Computed values

When the tetragonal Ga₂AgPt₂ (100) surface [P4/mbm, No. 127] (7.4 Å film) is calculated with TASK (remark: doubtful), the work function φ is 4.55 eV.